diamond cubic Si (Fd-3m), vacancy, charge +1, spin 1/2, about D2d symmetry, nucleus: Si with 4 Si at 2.35 to 2.41 Å, 2.39 Å from the atom with the most spin, mean of 4 alike by r2SCAN on HSE06 geometries (remark: the ground state is unsure; may not be the lowest state of this charge; not fully relaxed; not the lowest state that a search found) -> Voronoi atomic spin population ρ -0.002 electrons